First-principles data

Formula & Symmetry & System & Method & Unit cell dimension a [angstrom] & c-axis lattice parameter [angstrom] & Density [g/cm3] & Average distance from each atom to its closest neighbor [angstrom] & Shortest Sr nearest-neighbour distance [angstrom] & Maximum distance from Sr to its first-shell neighbors [angstrom] \\
\hline
BaSrZr2O6 & R3m & at 5 GPa & PBEsol & 5.819 & 14.29 & 5.987 & 2.192 & 2.732 & 2.732 \\